Within DFT-PBE, ScMn2Pt4Ga (Cmmm) is found to have a mass density of 13.46 g/cm³, a signed distance to the hull of all other phases (positive above) of 35 meV/atom, an E_coh per atom of 5.28 eV atom⁻¹ and a N(E_F) of 0.28 per eV per atom. UPt4Hg (F-43m) was studied in DFT-PBE, where its mass density equals 18.29 g/cm³, its signed distance to the hull of all other phases (positive above) equals 10 meV/atom, its E_coh per atom equals 5.30 eV atom⁻¹ and its N(E_F) equals 1.27 per eV per atom. Within DFT-r2SCAN, ThNiSb (P-62m) is found to have a mass density of 10.07 g/cm³, an E_coh per atom of 5.05 eV atom⁻¹ and a N(E_F) of 0.928 per eV per atom. Within r2SCAN+rVV10, KLi2As (R-3m) is found to have a mass density of 2.29 g/cm³, a signed distance to the hull of all other phases (positive above) of 7 meV/atom and an E_coh per atom of 2.51 eV atom⁻¹. Within r2SCAN+U, Na2NiIO6 (P21/c) is found to have a mass density of 4.95 g/cm³. Within DFT-r2SCAN, TiNiGe (R3m) is found to have a mass density of 6.91 g/cm³, a signed distance to the hull of all other phases (positive above) of 45 meV/atom, an E_coh per atom of 5.11 eV atom⁻¹ and a N(E_F) of 0.09 per eV per atom. In the lab, TiNiGe (NiTiSi type, Pnma) shows a density of 7.11 g/cm³ (293 K, X-ray density, X-ray diffraction). Within DFT-r2SCAN, KAgAu2Zn2 (Cmmm) is found to have a mass density of 9.02 g/cm³, a signed distance to the hull of all other phases (positive above) of 11 meV/atom, an E_coh per atom of 2.46 eV atom⁻¹ and a N(E_F) of 0.32 per eV per atom. MnRuIr (P4/mmm) was studied in DFT-r2SCAN, where its mass density equals 14.16 g/cm³, its signed distance to the hull of all other phases (positive above) equals 80 meV/atom, its E_coh per atom equals 5.78 eV atom⁻¹ and its N(E_F) equals 0.67 per eV per atom. Fe2VO5F (Pmn21) was studied in r2SCAN+U, where its mass density equals 4.65 g/cm³. BaSrSi (Pnma) was studied in DFT-r2SCAN, where its mass density equals 3.87 g/cm³, its signed distance to the hull of all other phases (positive above) equals -20 meV/atom and its E_coh per atom equals 3.31 eV atom⁻¹. Within DFT-r2SCAN, SrPrNiO4 (Cmmm) is found to have a mass density of 6.52 g/cm³ and a signed distance to the hull of all other phases (positive above) of -37 meV/atom. Within DFT-r2SCAN, Ta2W5Ni2 (I4/mmm) is found to have a mass density of 17.02 g/cm³, a signed distance to the hull of all other phases (positive above) of 31 meV/atom, an E_coh per atom of 7.35 eV atom⁻¹ and a N(E_F) of 0.41 per eV per atom. Within r2SCAN+rVV10, Ba2Lu2S5 (Cmc21) is found to have a mass density of 5.46 g/cm³, a signed distance to the hull of all other phases (positive above) of 78 meV/atom and an E_coh per atom of 5.60 eV atom⁻¹. Within DFT-r2SCAN, ordered Na0.5Li0.5O2 (C2) is found to have a mass density of 2.27 g/cm³, a signed distance to the hull of all other phases (positive above) of 61 meV/atom and an E_coh per atom of 3.22 eV atom⁻¹. Within DFT-r2SCAN, Ta2ZnC (P63/mmc) is found to have a mass density of 12.82 g/cm³, a signed distance to the hull of all other phases (positive above) of 76 meV/atom, an E_coh per atom of 6.70 eV atom⁻¹ and a N(E_F) of 0.23 per eV per atom. Be4OF6 (R3) was studied in r2SCAN+rVV10, where its mass density equals 2.79 g/cm³, its signed distance to the hull of all other phases (positive above) equals 53 meV/atom and its E_coh per atom equals 5.54 eV atom⁻¹. Within DFT-r2SCAN, Mn9Al (C2221) is found to have a mass density of 6.23 g/cm³, a signed distance to the hull of all other phases (positive above) of 9 meV/atom, an E_coh per atom of 3.32 eV atom⁻¹ and a N(E_F) of 0.55 per eV per atom. α-MoO3 (Pnma) was studied in r2SCAN+U, where its mass density equals 4.61 g/cm³ and its signed distance to the hull of all other phases (positive above) equals 29 meV/atom. Measurements on it find a density of 4.692 g/cm³ (molybdite, orthorhombic, 294 K). UPtAs (C2/m) was studied in DFT-r2SCAN, where its mass density equals 13.39 g/cm³, its E_coh per atom equals 5.68 eV atom⁻¹ and its N(E_F) equals 0.571 per eV per atom. NaGe2N3 (Cmc21) was studied in DFT-r2SCAN, where its mass density equals 4.78 g/cm³ and its E_coh per atom equals 4.21 eV atom⁻¹. RbTa(BO3)2 (R-3m) was studied in DFT-r2SCAN, where its mass density equals 4.85 g/cm³ and its E_coh per atom equals 6.58 eV atom⁻¹. Within DFT-r2SCAN, Ba2BeWO6 (Fm-3m) is found to have a mass density of 7.60 g/cm³ and an E_coh per atom of 6.02 eV atom⁻¹. SrAg4In (P-6m2) was studied in DFT-r2SCAN, where its mass density equals 7.79 g/cm³, its signed distance to the hull of all other phases (positive above) equals 19 meV/atom, its E_coh per atom equals 2.84 eV atom⁻¹ and its N(E_F) equals 0.33 per eV per atom. Ni7Ti2O11 (C2/m) was studied in r2SCAN+U, where its mass density equals 5.73 g/cm³ and its signed distance to the hull of all other phases (positive above) equals 48 meV/atom. Within DFT-r2SCAN, Na2CrMoS4 (R-3m) is found to have a mass density of 3.65 g/cm³, a signed distance to the hull of all other phases (positive above) of 40 meV/atom and an E_coh per atom of 4.01 eV atom⁻¹. Within r2SCAN+rVV10, CsGdZnTe3 (Cmcm) is found to have a mass density of 5.68 g/cm³, a signed distance to the hull of all other phases (positive above) of -20 meV/atom and an E_coh per atom of 3.67 eV atom⁻¹. Experimentally, CsGdZnTe3 (Cmcm) has a density of 5.679 g/cm³ (orthorhombic, 153 K, calculated from X-ray cell). Within DFT-PBE, Sb (C2/c) is found to have a mass density of 6.58 g/cm³, a signed distance to the hull of all other phases (positive above) of 99 meV/atom, an E_coh per atom of 2.60 eV atom⁻¹ and a N(E_F) of 0.39 per eV per atom. Experiment gives Sb (R-3m) a cohesive energy of 62 kcal/mol (heat of sublimation). Experiment gives Sb (phase not stated) a density of 6.691 g/cm³ (298 K, compressed). Sr2NF (R-3m) was studied in DFT-r2SCAN, where its mass density equals 4.59 g/cm³ and its E_coh per atom equals 4.39 eV atom⁻¹. Within r2SCAN+rVV10, LiBa3Cu2P3 (P-62m) is found to have a mass density of 5.00 g/cm³, a signed distance to the hull of all other phases (positive above) of 19 meV/atom and an E_coh per atom of 3.97 eV atom⁻¹. Within DFT-PBE, NaSrAs (P-62m) is found to have a mass density of 3.73 g/cm³, a signed distance to the hull of all other phases (positive above) of -71 meV/atom and an E_coh per atom of 2.77 eV atom⁻¹. NiBe3P2 (Pn-3m) was studied in DFT-r2SCAN, where its mass density equals 3.59 g/cm³, its signed distance to the hull of all other phases (positive above) equals 181 meV/atom, its E_coh per atom equals 4.01 eV atom⁻¹ and its N(E_F) equals 0.01 per eV per atom. Within DFT-PBE, Cs3AlBi2 (Ibam) is found to have a mass density of 4.68 g/cm³, a signed distance to the hull of all other phases (positive above) of -11 meV/atom and an E_coh per atom of 2.12 eV atom⁻¹.